DFT results

(100) Zn3S2Se surface (space group Imm2, #44), 7.7 Å thick | LDA | theoretical E_g (direct): 2.182 eV
(11-20) Al2CS surface (space group R-3m, #166), 6.4 Å thick | PBEsol | theoretical E_g (direct): 0.588 eV